GGA-PBEsol predicts that Hf solute at the (10-12)[1-210] symmetrical tilt grain boundary in hcp Ru (solute coverage of one atom per 0.69 nm²) (remark: only its sign in r2SCAN was checked against measurements) has a Rice-Wang change in the work of separation per solute atom (negative if embrittling) (solute left where the cleavage finds it) of -0.12 eV.
RPBE predicts that Cr at the Mo(110)/TiN(111) coincidence interface with Ti-terminated TiN (one solute atom per 0.98 nm², with TiN strained 0.2% and -2.7% to fit a 14:13 surface-cell match at 0.8° rotation) (remark: the same calculation in r2SCAN missed its lab check; an idealized interface, with no sites tried inside the TiN) has a Rice-Wang change in the work of separation per solute atom (negative if embrittling) (solute on the Mo fracture surface) of -0.05 eV.